[BEEF-vdW] La8P4SeS2 [C2/m]: average volume per atom = 28.8 Å³/atom
[HSE06 hybrid DFT] K2PdNiH6 [P-3m1], neutral K interstitial, 30-atom cell: density of electronic states g(E) within roughly 0.4 eV on either side of the Fermi level = 0.094 states/eV per atom
[PET-MAD-S 1.6+D3(BJ) (machine-learned potential)] KClF6 [R-3], (11-20) surface plane, 7.5 Å film: surface energy = 0.16 J/m2
[MS0] Fe6MnCo2 [R-3]: density of electronic states g(E) within roughly 0.4 eV on either side of the Fermi level = 0.611 states/eV per atom, spin polarization ratio near the Fermi energy = 5.94 %, maximum local spin moment = 2.453 μ_B
[HLE16] Al2MnV [F-43m], (110) surface plane, 4.1 Å film: maximum local spin moment = 4.335 μ_B
[PBEsol+D3(BJ)] orthorhombic CdCu2GeS4, Br(S) center (site 2 of 3), 1 in 16: total spin moment per cell = 0.926 μ_B, maximum local spin moment = 0.131 μ_B
[GGA-PBEsol] TiHfSi [P-62m] (remark: without LO-TO splitting): maximum zone-center phonon frequency (no LO-TO splitting) = 444 cm⁻¹
[r2SCAN meta-GGA] Rh3Pt12Cu [P4/mmm], Fe substituting for Pt (site 3 of 5), 4.17% Fe (remark: doubtful: the cells may be in different spin or electronic states, so their differences needn't come from the stated change): density of electronic states g(E) within roughly 0.4 eV on either side of the Fermi level = 1.166 states/eV per atom, spin polarization ratio near the Fermi energy = -2.14 %, total spin moment per cell = 12.47 μ_B